First-principles data

We ran HSE06 on r²SCAN geometries on an O atom (bonded to 3 In and 1 Ga; 3.64 Å from the defect) at interstitial H (charge +1; as a hydroxyl; nearest metals Ga at 2.3 Å, In at 2.8 Å, In at 2.9 Å, In at 3.2 Å and In at 3.3 Å) in low-density amorphous InGaZnO₄ (5.53 g/cm³) (remark: such values missed their lab check; a learned potential made the glass) and found that its quadrupole coupling C_Q of ¹⁷O is -2.35 MHz.